Calculated properties

B1 titanium carbide, (001) facet, 8.6 Å slab | r2SCAN+rVV10 (remark: doubtful: it includes the strain energy of another functional's geometry) | surface energy 2.11 J m-2; vs expt.: TiC (Fm-3m): mean surface energy 1.19 J/m² (face)
β-copper pyrophosphate (space group C2/m), (110) facet, 15.6 Å slab | r2SCAN (remark: doubtful: it includes the strain energy of another functional's geometry) | surface energy 0.55 J m-2
tetragonal Si3C2Ge (space group I-4m2), (100) facet, 6.5 Å slab | PBE (remark: doubtful: it includes the strain energy of another functional's geometry) | surface energy 1.18 J m-2
hexagonal Sr3CrN3 (space group P6_3/m), (0001) facet, 7.9 Å slab | SevenNet-0 (machine-learned potential) | surface energy 0.33 J m-2
CsCl-type PdAl, (110) facet, 4.4 Å slab | RPBE | surface energy 1.07 J m-2
orthorhombic TiVSi4 (space group F222), (110) facet, 6.1 Å slab | PBE | surface energy 2.35 J m-2
orthorhombic Ni2GeSi (space group Pmn2_1), (100) facet, 6.7 Å slab | LDA (remark: doubtful: it includes the strain energy of another functional's geometry) | surface energy 2.06 J m-2
Li2ClF (space group P4/mmm), (110) surface, 11.9 Å film | PBEsol (remark: doubtful: it includes the strain energy of another functional's geometry) | surface energy -0.05 J m-2
orthorhombic TiTaSi4 (space group Pmma), (100) facet, 5.3 Å slab | PW91 (remark: doubtful: it includes the strain energy of another functional's geometry) | surface energy 1.47 J m-2
corundum-type indium oxide (space group R-3c), (0001) facet, 9.8 Å slab | PBEsol (remark: doubtful: it includes the strain energy of another functional's geometry) | surface energy 1.12 J m-2
tetragonal HfTiN2 (space group P4/mmm), (110) facet, 6.6 Å slab | LDA (remark: doubtful: it includes the strain energy of another functional's geometry) | surface energy 1.79 J m-2
quartz (silica) (space group P3_221), (0001) facet, 7.3 Å slab | PBEsol | surface energy 2.37 J m-2; vs expt.: SiO2 (quartz, P3121): mean surface energy 0.78 J/m² (powder)
hexagonal Ru3Cu (space group P-6m2), (11-20) facet, 8.1 Å slab | PBE | surface energy 2.80 J m-2
orthorhombic tantalum pentoxide (space group Pmmn), (010) facet, 6.5 Å slab | vdW-DF (remark: doubtful: it includes the strain energy of another functional's geometry) | surface energy 0.65 J m-2
tetragonal ditantalum silicide (space group I4/mcm), (101) facet, 7.9 Å slab | PBE | surface energy 2.56 J m-2
ZnTiO3 (space group Pna21), (010) surface, 10.2 Å film | PBE | surface energy 1.00 J m-2